* W2As2IBr (space group Pm): r²SCAN (remark: doubtful: it includes the strain energy of another functional's geometry) E_mix (ref. WAsI and WAsBr, both Pm) 17.73 meV atom⁻¹